First-principles data

amorphous Hf54Zr35La11 oxide by r2SCAN with HSE06's shift (remark: a learned potential made the glass) -> computed Tauc gap 5.31 eV, refractive index at 633 nm 2.100
GeSbTe glass (atomic ratio Ge:Sb:Te = 36:34:30) by r2SCAN with HSE06's shift (remark: a learned potential made the glass; this method failed a lab check: Tauc gap, between like materials) -> computed Tauc gap 0.347 eV
AsTeSe glass (atomic ratio As:Te:Se = 49:40:11) by r2SCAN+rVV10 (remark: a learned potential made the glass) -> density 5.195 g/cm³, Young's modulus 21.3 GPa, mean coordination 2.53, mean bond length 2.590 Å, formation energy 0.0953 eV/atom
GeSbSe glass (atomic ratio Ge:Sb:Se = 17:35:48) by r2SCAN with HSE06's shift (remark: a learned potential made the glass; this method failed a lab check: Tauc gap, between like materials) -> computed Tauc gap 0.932 eV
Zn35.8Al5.7In5.7O52.8 glass by r2SCAN+rVV10 (remark: a learned potential made the glass) -> density 5.401 g/cm³, Young's modulus 98.6 GPa, mean coordination of the cations 4.29, mean bond length 1.984 Å, formation energy -1.81 eV/atom
Si16.2Al13.1Sr9.3O61.4 glass by r2SCAN (remark: a learned potential made the glass) -> static dielectric constant 7.21
amorphous Si60P30Al10 oxide by r2SCAN with HSE06's shift (remark: a learned potential made the glass) -> computed Tauc gap 7.70 eV, refractive index at 633 nm 1.477
Hf24.1Zr9.6La4.6O36.4N25.3 glass by r2SCAN+rVV10 (remark: a learned potential made the glass) -> density 8.343 g/cm³, Young's modulus 142 GPa, mean coordination of the cations 6.00, mean bond length 2.189 Å, formation energy -2.84 eV/atom